Computed values

lutetium bismuth oxide LuBi3O6 in #7, wavelength: 193 by HSE06 with independent particles, at long wavelengths => long-wavelength refractive index (HSE06-IPA) 2.28, static birefringence Δn (HSE06, IPA) 0.097